* the gas-phase dissociative ionization e⁻ + InCl(OH2) → In(OH2) + Cl⁺ + 2 e⁻: r2SCAN-D4//ωB97X-D3(BJ) (remark: not checked against measurements) thermochemical threshold at 0 K 17.69 eV
* the gas-phase dissociative ionization e⁻ + SnCl3(OSiMe3) → SnCl3⁺ + OSiMe3 + 2 e⁻: r2SCAN-D4//ωB97X-D3(BJ) (remark: not checked against measurements) thermochemical threshold at 0 K 12.40 eV